With r²SCAN + a Boltzmann-Landauer line model, we obtain for a polycrystalline fcc Cu interconnect line with no liner (trench depth = 2 × width, 295 K, diffuse wall scattering, grains as long as the line is wide) (remark: not checked against measurements; some of the line model's inputs missed their lab checks; the grain boundaries' resistance may not be converged; the grain boundaries' resistance may depend on the cell) a resistance per length (8 nm wide trench) of 779 Ω/μm, a resistance per length (10 nm wide trench) of 416 Ω/μm, a resistance per length (15 nm wide trench) of 135 Ω/μm, a resistance per length (20 nm wide trench) of 62.1 Ω/μm and a resistance per length (50 nm wide trench) of 5.89 Ω/μm.